Calculated properties

| crystal | symmetry | theory | mean atomic volume [Å^3/atom] |
|---|---|---|---|
| orthorhombic Zr₂TiC₃ | Immm | r2SCAN+D3(BJ)-ATM | 12.1 |